Calculated properties

| Crystal | Symmetry | Case | Theory | Remark | E_form [eV/atom] |
|---|---|---|---|---|---|
| Sn3In2AlIr4 | P2/m, no. 10 | - | PET-OMat-S (machine-learned potential) | - | -0.28 |
| Nb2Ta2CN3 | P-3m1, no. 164 | - | HSE | - | -0.92 |
| CuYSrS3 | P2_1/m, no. 11 | - | HSE | - | -1.90 |
| ordered Mg2Si0.5Ge0.5O4 | Pmc2_1, no. 26 | - | GGA-PBEsol | - | -2.68 |
| Bi2Sn4P | R-3m, no. 166 | - | r2SCAN+rVV10 | doubtful: it includes the strain energy of another functional's geometry | 0.07 |
| Zr8C2SO | C2/m | - | SevenNet-l3i5 (machine-learned potential) | - | -0.98 |
| ordered Ba0.5Sr0.5IrO3 | P3m1, no. 156 | - | r²SCAN | - | -1.78 |
| Sc5YN6 | P2/m, no. 10 | - | DFT-LDA | doubtful: it includes the strain energy of another functional's geometry | -2.25 |
| ordered FrBr0.8I0.2 | Immm, no. 71 | - | r2SCAN+D3(BJ) | - | -2.05 |
| Zr2ScPt3Zn3 | Amm2 | - | r²SCAN | - | -0.93 |
| Pd2SrP4 | I4/mmm, no. 139 | - | mBEEF | doubtful: it includes the strain energy of another functional's geometry | -0.68 |
| Ti5Pt5Ge3Si2 | R3m | - | BLYP | doubtful: it includes the strain energy of another functional's geometry | -0.84 |
| Nb3GaC | Cmcm | - | GGA-PBEsol | - | -0.57 |
| BiIn6Ni4Sb | Amm2, no. 38 | - | optPBE-vdW | doubtful: it includes the strain energy of another functional's geometry | -0.05 |
| TaInOBr4 | C2, no. 5 | nanosheet, 1 ML | HSE | doubtful: it includes the strain energy of another functional's geometry | -1.38 |
| CrNb | Pm-3m, no. 221 | - | HSE | doubtful: it includes the strain energy of another functional's geometry | 0.54 |
| AuAlS2 | R-3m | - | PET-OMat-S+D3(BJ) (machine-learned potential) | - | -0.82 |
| BaTeS3 | Pnma | - | GGA-PBEsol | - | -0.94 |
| PtCo6Nb5 | Immm, no. 71 | - | GGA-PBEsol | - | -0.15 |
| Cu2Al2Ti | R-3m, no. 166 | - | GAM | doubtful: it includes the strain energy of another functional's geometry | -0.12 |
| Zr4Mg3 | P6_3/m, no. 176 | - | mBEEF | doubtful: it includes the strain energy of another functional's geometry | 0.02 |
| Cu2Zr6PN | C2/m, no. 12 | - | TM | doubtful: it includes the strain energy of another functional's geometry | -0.75 |
| ordered In0.4Ga0.2Al0.4Sb | I-4m2, no. 119 | - | GGA-PBEsol | - | -0.08 |
| Pb3SnZn2Ba3 | Cm, no. 8 | - | GGA-PBEsol | - | -0.48 |